{"compound": "rhombohedral HgWF₆", "space_group": "R3̄m", "method": "DFT-r2SCAN", "formation energy from the elements [eV per atom]": -2.43}